a bilayer of ZrSSe (S-Zr-Se from the bottom) on GaSe sliding from AbbA BaC to AbbA CbA stacking, sites lettered from the bottom, anions in capitals, strained to a common lattice by LDA (remark: not checked against measurements; the LDA lacks long-range dispersion) => interlayer binding energy (in AbbA CbA stacking) 11.26 meV/Å²
4-layer stack of BN in Ab Bc Ca Ab stacking, sites lettered from the bottom, anions in capitals by optB86b-vdW (remark: not checked against measurements; this method probably binds layers somewhat too strongly) => areal binding energy per interlayer interface 25.32 meV Å⁻²
1L-PtSe2 on polar 1L-CuGaP2Se6, √3×√3 on 1×1 cells, rotated by 30°, the polar layer strained to fit, the polar layer's dipole towards PtSe2, which lies on its side with the Cu by r2SCAN+rVV10 (remark: not checked against measurements) => interlayer E_bind 18.78 meV Å⁻², van der Waals gap (distance between facing atomic planes) 3.150 Å, electrostatic potential jump across the slab, top minus bottom vacuum 0.221 V, charge transfer in electrons from the polar layer to PtSe2 5.53 ×10¹² cm⁻²
ZrSSe (Se-Zr-S from the bottom) on ZrSe2 bilayer sliding from AbC AcB to AbC BaC stacking, sites lettered from the bottom, anions in capitals, strained to a common lattice by optB86b-vdW (remark: not checked against measurements; sensitive to the choice of valence shells) => Eb in AbC AcB stacking 21.69 meV Å⁻², Eb for sliding out of AbC AcB stacking 14.58 meV per unit cell, area-normalised sliding barrier from the AbC AcB stacking 1.207 meV Å⁻², Eb for sliding out of AbC BaC stacking 12.28 meV per unit cell, peak interlayer shear stress out of AbC AcB stacking 274 MPa
antiparallel CdCl2/SnSe2 heterobilayer (CdCl2 on top) sliding from AbC AcB to AbC BaC stacking, sites lettered from the bottom, anions in capitals, strained to a common lattice by rev-vdW-DF2 (remark: not checked against measurements; sensitive to the choice of valence shells) => Eb in AbC AcB stacking 13.41 meV Å⁻², Eb for sliding out of AbC AcB stacking 13.50 meV per unit cell, area-normalised sliding barrier from the AbC AcB stacking 1.059 meV Å⁻², Eb for sliding out of AbC BaC stacking 13.11 meV per unit cell, peak interlayer shear stress out of AbC AcB stacking 236 MPa
one layer of GaS placed on one layer of In2Se3 in its polar α phase, 2×2 on √3×√3 cells, rotated by 30°, the polar layer strained to fit, the polar layer's dipole towards GaS, which lies on its fourfold side by optB86b-vdW (remark: not checked against measurements; sensitive to the choice of valence shells) => interlayer E_bind 15.24 meV Å⁻², van der Waals gap (distance between facing atomic planes) 3.380 Å
H-MoTe2 monolayer on a polar monolayer of CuInP2S6, √3×√3 on 1×1 cells, rotated by 30°, the polar layer strained to fit, the polar layer's dipole away from H-MoTe2, which lies on its side without the Cu by optB86b-vdW (remark: not checked against measurements; sensitive to the choice of valence shells) => interlayer E_bind 22.52 meV Å⁻², van der Waals gap (distance between facing atomic planes) 3.290 Å
HfSSe (Se-Hf-S from the bottom) on ZrS2 bilayer sliding from AbC AcB to AbC BaC stacking, sites lettered from the bottom, anions in capitals, strained to a common lattice by LDA (remark: not checked against measurements; the LDA lacks long-range dispersion) => Eb in AbC AcB stacking 11.76 meV Å⁻²
monolayer GaSe-type AlTe on a polar monolayer of α-In2Se3, 1×1 on 1×1 cells, the polar layer strained to fit, the polar layer's dipole away from GaSe-type AlTe, which lies on its sixfold side by rev-vdW-DF2 (remark: not checked against measurements; sensitive to the choice of valence shells) => interlayer E_bind 18.36 meV Å⁻², van der Waals gap (distance between facing atomic planes) 3.080 Å
PtSe2/Ga2S3 heterobilayer with polar α-In2Se3-type Ga2S3, 1×1 on 1×1 cells, the polar layer strained to fit, the polar layer's dipole towards PtSe2, which lies on its fourfold side by optB86b-vdW (remark: not checked against measurements; sensitive to the choice of valence shells) => interlayer E_bind 20.44 meV Å⁻², van der Waals gap (distance between facing atomic planes) 2.960 Å
an antiparallel bilayer of MgCl2 on PtS2 sliding from AbC AcB to AbC BaC stacking, sites lettered from the bottom, anions in capitals, strained to a common lattice by LDA (remark: not checked against measurements; the LDA lacks long-range dispersion) => Eb in AbC AcB stacking 7.92 meV Å⁻²
monolayer GaS on a polar monolayer of α-In2Se3-type Ga2S3, 1×1 on 1×1 cells, the polar layer strained to fit, the polar layer's dipole away from GaS, which lies on its sixfold side by optB86b-vdW (remark: not checked against measurements; this method probably binds layers somewhat too strongly) => interlayer E_bind 19.95 meV Å⁻²